Simulation summary

Q: What does r2SCAN+rVV10 with HSE06 band edges give for F$\bar{4}$3m ZnS(110) grown on Fm$\bar{3}$m BaO(100)?
A: The valence band lineup (ZnS measured from BaO) is -0.747 eV and the conduction band lineup (ZnS measured from BaO) is -0.570 eV.

Q: What does r2SCAN+rVV10 with HSE06 band edges give for Fd$\bar{3}$m MgAl$_2$O$_4$(100) grown on Pm$\bar{3}$m RbMnF$_3$(100)?
A: The valence band lineup (MgAl$_2$O$_4$ measured from RbMnF$_3$) is -0.561 eV and the conduction band lineup (MgAl$_2$O$_4$ measured from RbMnF$_3$) is 1.22 eV.

Task: estimate the r2SCAN+rVV10 with HSE06 band edges result for C2/c ZrMo2O8(001) on P21/c TaON(111).
Answer: valence band lineup (ZrMo$_2$O$_8$ measured from TaON) -1.21 eV and conduction band lineup (ZrMo$_2$O$_8$ measured from TaON) 0.0403 eV

Task: estimate the r2SCAN+rVV10 with HSE06 band edges result for Fd$\bar{3}$m MgAl$_2$O$_4$(100) grown on I$\bar{4}$2d AgAlS$_2$(101).
Answer: valence band lineup (MgAl$_2$O$_4$ measured from AgAlS$_2$) -2.81 eV and conduction band lineup (MgAl$_2$O$_4$ measured from AgAlS$_2$) 1.27 eV

Q: What does r2SCAN+rVV10 with HSE06 band edges give for P6$_3$/mmc YCuO$_2$(10$\bar{1}$0) grown on R$\bar{3}$m NaErS$_2$(0001) (remark: 4f levels left out)?
A: The valence band lineup (YCuO$_2$ measured from NaErS$_2$) is -1.41 eV and the conduction band lineup (YCuO$_2$ measured from NaErS$_2$) is -0.617 eV.

Q: What does r2SCAN+rVV10 with HSE06 band edges give for Pnma SrTa$_2$O$_6$(001) grown on Fm$\bar{3}$m NaI(110)?
A: The valence band lineup (SrTa$_2$O$_6$ measured from NaI) is -2.09 eV and the conduction band lineup (SrTa$_2$O$_6$ measured from NaI) is -1.75 eV.

Task: estimate the r2SCAN+rVV10 with HSE06 band edges result for R$\bar{3}$m KNdS$_2$(10$\bar{1}$4) grown on C2/m Ga$_2$O$_3$(100) (remark: 4f levels left out).
Answer: valence band lineup (KNdS$_2$ measured from Ga$_2$O$_3$) 2.03 eV and conduction band lineup (KNdS$_2$ measured from Ga$_2$O$_3$) 0.934 eV

Task: estimate the r2SCAN+rVV10 with HSE06 band edges result for P$\bar{4}$m2 Si$_3$Ge(210) [diamond structure (310)] grown on P4$_2$/mnm GeO$_2$(100).
Answer: valence band lineup (Si$_3$Ge measured from GeO$_2$) 3.64 eV and conduction band lineup (Si$_3$Ge measured from GeO$_2$) 0.719 eV

Q: What does r2SCAN+rVV10 with HSE06 band edges give for Pm$\bar{3}$m CsPbCl$_3$(100) grown on F$\bar{4}$3m InP(100), fit 2?
A: The valence band lineup (CsPbCl$_3$ measured from InP) is 0.219 eV and the conduction band lineup (CsPbCl$_3$ measured from InP) is 0.389 eV.

Task: estimate the r2SCAN+rVV10 with HSE06 band edges result for Pm$\bar{3}$m CsCl(110) grown on Pnma GeS(001).
Answer: valence band lineup (CsCl measured from GeS) -2.17 eV and conduction band lineup (CsCl measured from GeS) 2.73 eV

Task: estimate the r2SCAN+rVV10 with HSE06 band edges result for Fm$\bar{3}$m BaS(100) grown on I4$_1$/amd HfSiO$_4$(110).
Answer: valence band lineup (BaS measured from HfSiO$_4$) 4.14 eV and conduction band lineup (BaS measured from HfSiO$_4$) -0.0871 eV

Q: What does r2SCAN+rVV10 with HSE06 band edges give for P-62m CaP(10-10) on P31c Si3N4(10-10)?
A: The valence band lineup (CaP measured from Si$_3$N$_4$) is 1.54 eV and the conduction band lineup (CaP measured from Si$_3$N$_4$) is -3.58 eV.